First-principles data

Formula	Space group	Case	Functional	DOS within ~0.2 eV of EF [states/eV per atom]	avg. Fermi velocity vF [10⁵ m/s]	E_strain [meV/atom]	⟨σ∥⟩ (tension positive) [GPa]
orthorhombic NiSc2As	Amm2, No. 38	(001) in-plane biaxial strain of -3%	r2SCAN meta-GGA	0.528	3.122	22.61	-7.173